DFT results

Compound; Symmetry; observed; Method; Remark; ΔHf [eV atom⁻¹]
scandium indium aluminum nitride (ScInAlN3); Imm2, orthorhombic; -; r²SCAN; doubtful: it includes the strain energy of another functional's geometry; -1.07
rock-salt silicon carbide; Fm-3m, cubic; SiC (cubic, beta, F-43m): formation enthalpy -65.3 kJ/mol (298.15 K); MACE-MPA-0 (machine-learned potential); -; 0.49
In3AlB2N6; P31m; -; GGA-PBEsol; doubtful: it includes the strain energy of another functional's geometry; -0.17
CoPd intermetallic; Fd-3m, cubic; -; GGA-PBE; -; 0.10
In3PSb2; P3m1, trigonal; -; GGA-PBE; -; -0.11
cesium gold indium iodide (Cs2AuInI6); P4/mmm, tetragonal; -; GGA-PBEsol; -; -1.00
Si2CGe; R3m; -; GGA-PBEsol; -; 0.34
lanthanum yttrium aluminum oxide (LaYAl2O6); Imm2, orthorhombic; -; MACE-MPA-0+D3(BJ) (machine-learned potential); -; -3.56
cinnabar-phase mercuric selenide; -; HgSe (α, F-43m): formation enthalpy -60 kJ/mol, or -0.311 eV/atom (298.15 K, third-law evaluation, gas flow vapour pressure); PET-OMAD-S (machine-learned potential); -; -0.12
Y2TaNO8; Cm, monoclinic; -; MACE-MPA-0 (machine-learned potential); -; -2.30
HfNbMo2 intermetallic; P2/m, monoclinic; -; PET-MAD-S 1.6 (machine-learned potential); -; 0.00
YAlO3; Pnma; formation enthalpy -1813.4 kJ/mol (perovskite, 298 K); GGA-PBE; -; -3.31
rubidium potassium aluminum hydride (RbKAl2H8); Cmmm, orthorhombic; -; GGA-PBEsol; -; -0.18
gallium aluminum phosphide (GaAlP2); Pmn2_1, orthorhombic; -; r2SCAN+D4; -; -0.63
chromium iron nickel phosphide (CrFeNi2P2); P-62m, hexagonal; -; GGA-PBE; -; -0.50
Ga5SbP4As2; Cm, monoclinic; -; GGA-PBEsol; -; -0.18